Computed values

* CaAlBSnO$_6$ [R3]: SevenNet-0 (machine-learned potential) (remark: doubtful: the cell is unstable against strain in DFT) bulk modulus K 95 GPa
* ScHf5 [P-62m], Zr substituting for Sc, 1 in 6: r²SCAN D(E) averaged from about 0.4 eV below to about 0.4 eV above E$_F$ 0.716 states/eV per atom
* Sn$_3$SiGe$_4$ [P3m1], Sb replacing Si (SbSi), on 1 of 4 sublattice sites: r²SCAN (remark: doubtful) total spin moment m$_s$ of the cell 0.001 μ_B, largest local magnetic moment (spin contribution) 0.000 μ_B
* Ti$_3$MoN$_2$ [Imm2]: GGA-PBE lattice constant a 4.165 Å, unit cell dimension b 4.191 Å, lattice parameter c 8.635 Å, mass density 5.896 g cm⁻³, mean nearest-neighbour distance 2.028 Å, minimum distance between any two atoms 1.989 Å
* Sc5In2N7 [C2/m], neutral Sc vacancy (site 1 of 3), 28-atom cell: TPSS (remark: doubtful: the moment doesn't fit the electron count, so bands are partly filled on this k-mesh) total spin moment m$_s$ of the cell 1.746 μ_B, largest local magnetic moment (spin contribution) 0.222 μ_B
* ZrFePdSi$_2$ [I$\bar{4}$m2]: PET-OMat-S (machine-learned potential) Voigt–Reuss–Hill shear modulus 78.50 GPa, Young's modulus (Voigt–Reuss–Hill average) 203.4 GPa, single-crystal elastic constant C11 235.1 GPa, single-crystal elastic constant C12 130.9 GPa, single-crystal elastic constant C13 116.1 GPa, single-crystal elastic constant C33 302.3 GPa
* Sn$_2$S$_3$Se [P3m1], neutral Se vacancy defect (VSe), 24-atom supercell, elemental reference states: PBE+D3(BJ) ΔE$_f$ 1.42 eV
* Sb$_4$Se$_3$Te$_3$, Cl replacing Se (ClSe) (6-fold site) in a sheet, on 1 of 6 sublattice sites: revTPSS (remark: doubtful) work function 4.29 eV